DFT results

RbPb2I5 (#140), selenium substitutional on iodine (4-fold site), dopant: Se, 5% by PBEsol -> unit-cell parameter a 8.783 Å, lattice constant c 15.71 Å, average of the 4 shortest interatomic distances from the doping site 3.112 Å, per-atom volume change ΔV/V0 -0.302 %
ZrSn2GeO8 (I-4) by rigid-ion Morse (force field) -> volume 11.0 Å^3/atom
VNbN2 (P3m1), (11-20) surface, 9.3 Å film by PBEsol -> N(E) within ~0.2 eV of EF 0.755 states/eV per atom
alpha′-Ag3In(111) slab (#221), slab thickness = 9.8 Å by PBE -> nearest-neighbor distance averaged over all atoms 2.968 Å, slab thickness d between the centres of the outermost atoms 7.910 Å, shortest nearest-neighbor distance 2.956 Å
FeCo2Ni2 (#12) by PBEsol -> volume 10.6 Å^3/atom
TiNb2Al9 (C2/m), neutral Al vacancy (site 2 of 5), 36-atom cell by AM05 -> N(E) within ~0.4 eV of EF 0.404 states/eV per atom
ordered Ta0.5Nb0.5P (#7) by PBE+rVV10L (remark: doubtful: it includes the strain energy of another functional's geometry) -> energy of mixing ΔE_mix (reference states: NbP and TaP, both in space group I41md) -1.842 meV atom⁻¹
CuPt-ordered GaAs0.5Sb0.5(11-20) slab (#160), slab thickness = 8.3 Å by PBEsol -> conduction band minimum below the vacuum level 3.99 eV
beta-Ge3N4 (P63/m), Ga substituting for Ge, 1 in 12 by r²SCAN (remark: doubtful: it includes the strain energy of another functional's geometry) -> energy of substitution 0.83 eV
NiSb2 (Pnnm), (001) surface, 11.7 Å film by LDA -> E_surf 1.27 J/m^2
Al3PAsSb (#156), neutral vacant aluminum site (next to 3 As and 1 Sb), 24-site supercell, all Δμ = 0 relative to the elemental phases by PBEsol -> ΔEf 2.93 eV
ordered Cd0.5Hg0.5S0.5Te0.5 (#160), arsenic substitutional on tellurium, 1 in every 7 substituted by PET-OMat-S (machine-learned potential) -> energy of substitution 1.15 eV
ordered Zr0.5Ti0.5S1.5Se0.5 (#156), chlorine substitutional on sulfur (site 2 of 3), 1 in every 12 substituted by LDA -> energy of substitution -0.59 eV
ZrBe (#12) by PET-OMAD-S (machine-learned potential) -> volume 15.8 Å^3/atom
ordered In0.5Ga0.25Al0.25As0.75P0.25 (#25) by PET-OMat-S (machine-learned potential) -> incompressibility 58 GPa
MoSeTe (#160), isolated sheet, N = 2 layers by PBE+D3(BJ) -> cleaving energy 0.64 J/m^2